Calculated properties

formula	case	method	max. harmonic vib. freq. [cm^-1]
[Pt(C₂H₈N₂)₂]²⁺ in aqueous solution	square planar, singlet, ligand bound by 4 amine N; ligand, in any protonation state: ethylenediamine	B3LYP-D4/C-PCM with no outer waters	3518
[Ga(C₆H₄O₂)₃]³⁻ trianion in the aqueous phase	octahedral, singlet, ligand bound by 6 phenolic O; ligand, in any protonation state: catecholate	B3LYP-D4/C-PCM with no outer waters	3181
[Pt(C₃H₂O₄)₂]²⁻ dissolved in water	square planar, singlet, ligand bound by 4 carboxyl O; ligand, in any protonation state: malonate	B3LYP-D4/C-PCM with no outer waters	3165
[Ti(C₃H₂O₄)₂(OH)₂]²⁻ dissolved in water	octahedral, singlet, ligand bound by 4 carboxyl O; ligand, in any protonation state: malonate	B3LYP-D4/C-PCM with no outer waters	3805
aqueous [Co(C2H3O2)3(H2O)3]⁻	octahedral, quartet, ligand bound by 3 carboxyl O; ligand, in any protonation state: acetate	B3LYP-D4/C-PCM with no outer waters	3807
[Ce(C₆H₅O₇)(OH)(H₂O)₄]⁻ in aqueous solution	distorted dodecahedral, doublet, ligand bound by 1 alcohol OH and 2 carboxyl O, protonated at coordinated alcohol O; ligand, in any protonation state: citrate	B3LYP-D4/C-PCM with no outer waters	3837
aqueous [Ga(C6H8N3O2)(H2O)3]²⁺	octahedral, singlet, ligand bound by 1 amine N, 1 carboxyl O and 1 ring N, protonated at ring N; ligand, in any protonation state: L-histidinate	B3LYP-D4/C-PCM with no outer waters	3791
aqueous [CeF3(OH)(H2O)3]	pentagonal bipyramidal, singlet	B3LYP-D4/C-PCM with no outer waters	3838
[TeO(C₆H₅O₇)(OH)₃]²⁻ dissolved in water	octahedral, singlet, ligand bound by 1 alcohol O and 1 carboxyl O, protonated at carboxyl O; ligand, in any protonation state: citrate	B3LYP-D4/C-PCM with no outer waters	3731